Rb5Tl9 intermetallic [#189] | DFT-r2SCAN | formation energy per atom: -0.17 eV atom⁻¹
Mg3Pt12Al intermetallic [#123] | DFT-r2SCAN | formation energy per atom: -0.65 eV atom⁻¹